r²SCAN predicts that Fe2Ni9Rh (space group P4/mmm) has a Fe 3d PDOS at EF (states/eV/Fe atom) of 0.44, a Ni 3d PDOS at EF (states/eV/Ni atom) of 0.81 and a Rh 4d PDOS at EF (states/eV/Rh atom) of 1.38.
r²SCAN predicts that NbO (niobium monoxide) (space group Pm-3m, No. 221) has a Nb 4d PDOS at EF (states/eV/Nb atom) of 0.61 and an O 2p PDOS at EF (states/eV/O atom) of 0.033.
r²SCAN gives LiPrGe2 (space group Pnma, No. 62) a Pr 5d PDOS at EF (states/eV/Pr atom) of 0.60, a Ge 4s PDOS at EF (states/eV/Ge atom) of 0.017 and a Ge 4p PDOS at EF (states/eV/Ge atom) of 0.18.
r²SCAN gives Pt6CuSn (space group Fm-3m, No. 225) a Pt 5d PDOS at EF (states/eV/Pt atom) of 0.91, a Cu 3d PDOS at EF (states/eV/Cu atom) of 0.43, a Sn 5s PDOS at EF (states/eV/Sn atom) of 0.068 and a Sn 5p PDOS at EF (states/eV/Sn atom) of 0.024.
r²SCAN gives Ba2ZnIn2 (space group C2/m, No. 12) a Ba 5d PDOS at EF (states/eV/Ba atom) of 0.71, a Zn 3d PDOS at EF (states/eV/Zn atom) of 0.009, an In 5s PDOS at EF (states/eV/In atom) of 0.022 and an In 5p PDOS at EF (states/eV/In atom) of 0.82.
r²SCAN predicts that HfZrRhZn (space group P4mm, No. 99) has a Hf 5d PDOS at EF (states/eV/Hf atom) of 0.57, a Zr 4d PDOS at EF (states/eV/Zr atom) of 0.88, a Rh 4d PDOS at EF (states/eV/Rh atom) of 0.50 and a Zn 3d PDOS at EF (states/eV/Zn atom) of 0.011.
r²SCAN predicts that Y3HfZr2N6 (space group C2/m) has an Y 4d PDOS at EF (states/eV/Y atom) of 0.30, a Hf 5d PDOS at EF (states/eV/Hf atom) of 0.31, a Zr 4d PDOS at EF (states/eV/Zr atom) of 0.51 and a N 2p PDOS at EF (states/eV/N atom) of 0.082.
r²SCAN predicts that LaTc2Al2B (space group P4/mmm, No. 123) has a La 5d PDOS at EF (states/eV/La atom) of 0.48, a La 4f PDOS at EF (states/eV/La atom) of 0.079, a Tc 4d PDOS at EF (states/eV/Tc atom) of 1.06, an Al 3p PDOS at EF (states/eV/Al atom) of 0.17 and a B 2p PDOS at EF (states/eV/B atom) of 0.084.
r²SCAN predicts that YPd (space group Cmcm, No. 63) has an Y 4d PDOS at EF (states/eV/Y atom) of 0.84 and a Pd 4d PDOS at EF (states/eV/Pd atom) of 0.11.
r²SCAN predicts that TaNiB3 (space group Cmcm) has a Ta 5d PDOS at EF (states/eV/Ta atom) of 0.46, a Ni 3d PDOS at EF (states/eV/Ni atom) of 0.97 and a B 2p PDOS at EF (states/eV/B atom) of 0.15.
r²SCAN gives Nb5Ga13 (space group Cmmm, No. 65) a Nb 4d PDOS at EF (states/eV/Nb atom) of 0.81, a Ga 4s PDOS at EF (states/eV/Ga atom) of 0.012 and a Ga 4p PDOS at EF (states/eV/Ga atom) of 0.072.
r²SCAN predicts that Pd5Ge (space group Cmmm, No. 65) has a Pd 4d PDOS at EF (states/eV/Pd atom) of 0.50, a Ge 4s PDOS at EF (states/eV/Ge atom) of 0.12 and a Ge 4p PDOS at EF (states/eV/Ge atom) of 0.22.
r²SCAN gives LaCu2In5 (space group Immm, No. 71) a La 5d PDOS at EF (states/eV/La atom) of 0.50, a La 4f PDOS at EF (states/eV/La atom) of 0.16, a Cu 3d PDOS at EF (states/eV/Cu atom) of 0.064, an In 5s PDOS at EF (states/eV/In atom) of 0.069 and an In 5p PDOS at EF (states/eV/In atom) of 0.20.
r²SCAN gives Ag2AuIn (space group I4/mmm, No. 139) an Ag 4d PDOS at EF (states/eV/Ag atom) of 0.044, an Au 5d PDOS at EF (states/eV/Au atom) of 0.059, an In 5s PDOS at EF (states/eV/In atom) of 0.11 and an In 5p PDOS at EF (states/eV/In atom) of 0.42.
r2SCAN+rVV10 predicts that FeNb2S4 (space group P-3m1, No. 164) has a Fe 3d PDOS at EF (states/eV/Fe atom) of 0.84, a Nb 4d PDOS at EF (states/eV/Nb atom) of 0.47 and a S 3p PDOS at EF (states/eV/S atom) of 0.085.
r²SCAN gives La13Mg2 (space group P-1, No. 2) a La 5d PDOS at EF (states/eV/La atom) of 1.12 and a La 4f PDOS at EF (states/eV/La atom) of 0.12.
r²SCAN gives MoInSn (space group Fddd, No. 70) a Mo 4d PDOS at EF (states/eV/Mo atom) of 0.92, an In 5s PDOS at EF (states/eV/In atom) of 0.040, an In 5p PDOS at EF (states/eV/In atom) of 0.19, a Sn 5s PDOS at EF (states/eV/Sn atom) of 0.027 and a Sn 5p PDOS at EF (states/eV/Sn atom) of 0.22.
r²SCAN gives Sc4InC2Sb (space group P-6m2, No. 187) a Sc 3d PDOS at EF (states/eV/Sc atom) of 0.40, an In 5s PDOS at EF (states/eV/In atom) of 0.058, an In 5p PDOS at EF (states/eV/In atom) of 0.29, a C 2p PDOS at EF (states/eV/C atom) of 0.016, a Sb 5s PDOS at EF (states/eV/Sb atom) of 0.013 and a Sb 5p PDOS at EF (states/eV/Sb atom) of 0.30.
r2SCAN+U gives YbMnSi2O7 (space group C2, No. 5) an Yb 5d PDOS at EF (states/eV/Yb atom) of 0.002, an Yb 4f PDOS at EF (states/eV/Yb atom) of 1.22, a Mn 3d PDOS at EF (states/eV/Mn atom) of 0.060, a Si 3p PDOS at EF (states/eV/Si atom) of 0.001 and an O 2p PDOS at EF (states/eV/O atom) of 0.023.
r²SCAN gives L12 ScPt3 (space group Pm-3m) a Sc 3d PDOS at EF (states/eV/Sc atom) of 0.20 and a Pt 5d PDOS at EF (states/eV/Pt atom) of 0.80.
r²SCAN gives LaPtAs (space group I4_1md, No. 109) a La 5d PDOS at EF (states/eV/La atom) of 0.62, a La 4f PDOS at EF (states/eV/La atom) of 0.068, a Pt 5d PDOS at EF (states/eV/Pt atom) of 0.16, an As 4s PDOS at EF (states/eV/As atom) of 0.008 and an As 4p PDOS at EF (states/eV/As atom) of 0.19.
r²SCAN gives Sc2RuZn3 (space group P6_3/mmc, No. 194) a Sc 3d PDOS at EF (states/eV/Sc atom) of 0.88, a Ru 4d PDOS at EF (states/eV/Ru atom) of 0.81 and a Zn 3d PDOS at EF (states/eV/Zn atom) of 0.018.
r²SCAN gives CaLa2Zn2 (space group Cmcm, No. 63) a Ca 3d PDOS at EF (states/eV/Ca atom) of 0.61, a La 5d PDOS at EF (states/eV/La atom) of 1.51, a La 4f PDOS at EF (states/eV/La atom) of 0.16 and a Zn 3d PDOS at EF (states/eV/Zn atom) of 0.014.
r²SCAN gives Pt3Sb2S2 (space group I2_13, No. 199) a Pt 5d PDOS at EF (states/eV/Pt atom) of 0.14, a Sb 5s PDOS at EF (states/eV/Sb atom) of 0.053, a Sb 5p PDOS at EF (states/eV/Sb atom) of 0.28 and a S 3p PDOS at EF (states/eV/S atom) of 0.081.